We ran r²SCAN on orthorhombic Ag₃ZnO₂ (Pmm2, #25) and found that its ΔHf is -0.6 eV atom⁻¹.